DFT results

Compound	Space group	Case	Method	Average volume per atom [Å³ per atom]
orthorhombic CoMg2Se3	Pmm2	-	r²SCAN+rVV10	20.4
tetragonal In2AuAgTe4	P-42m	-	DFT (r2SCAN)	34.7
rhombohedral Ga2GeSb	R3m	no spin	r²SCAN+rVV10	25.2
orthorhombic AuPd3Ni2	Amm2	-	DFT (r2SCAN)	14.1
tetragonal NbLaSe4	I-42m	-	r²SCAN+rVV10	29.7
orthorhombic CoFeB	Fmmm	-	DFT (r2SCAN)	8.8
orthorhombic BaN4	Fmmm	-	DFT (r2SCAN)	18.1
Co3Ga	P4/mmm	-	DFT (r2SCAN)	11.5
hexagonal GaMo3C2	P6_3/mmc	no spin	DFT (r2SCAN)	12.1
orthorhombic AlHfBa	Cmcm	-	DFT-PBEsol	32.7
triclinic SnAl2Mn	P-1	-	DFT (r2SCAN)	19.6
hexagonal Sn2SbO6	P-6c2	-	r²SCAN+rVV10	13.0
Ti2(CN2)N2	Immm	-	r²SCAN+rVV10	12.3
Nb7V2O9	P4/mmm	-	DFT (r2SCAN)	12.1
In2MoO3	P1	-	DFT (r2SCAN)	15.1
tetragonal Ba2SiAs4	I-42d	-	r²SCAN+rVV10	28.6